Task: estimate the r2SCAN+rVV10 result for monoclinic LiCrBr₄ (space group P2/m, no. 10).
Answer: electron effective mass m* 1.18 m_e

Task: estimate the TASK result for monoclinic Br₂ICl (space group C2/m, no. 12).
Answer: electron effective mass m* 2.19 m_e

Task: estimate the BEEF-vdW result for tetragonal BaGaAlTe₄ (space group P4/nbm, no. 125).
Answer: electron effective mass m* 0.28 m_e

Task: estimate the HISS result for Sr3SiCl2 (space group Immm) (remark: doubtful).
Answer: electron effective mass m* 0.40 m_e

Q: What does HISS give for monoclinic ScInAlN₃ (space group C2/c, no. 15)?
A: The electron effective mass m* is 0.61 m_e.

Task: estimate the r²SCAN result for CdHgMgO3 (space group Cc).
Answer: electron effective mass m* 0.17 m_e

Task: estimate the r²SCAN result for Cs2TeCl4I2 (space group I4/mmm).
Answer: electron effective mass m* 0.42 m_e

Task: estimate the optB88-vdW result for PbGe2Si5 (space group Fmm2) (remark: doubtful).
Answer: electron effective mass m* 0.24 m_e

Task: estimate the r²SCAN result for orthorhombic In₂GaP₂Sb (space group Imm2, no. 44).
Answer: electron effective mass m* 0.06 m_e

Task: estimate the r2SCAN-L result for monoclinic Ba₂SrCaSe₂S₂ (space group P2/m, no. 10) (remark: doubtful).
Answer: electron effective mass m* 0.46 m_e

Q: What does r²SCAN give for cubic VMnAl₂ (space group F4̄3m, no. 216) (remark: doubtful)?
A: The electron effective mass m* is 0.54 m_e.

Task: estimate the HSE12 result for FrLuS2 (space group P63/mmc).
Answer: electron effective mass m* 0.42 m_e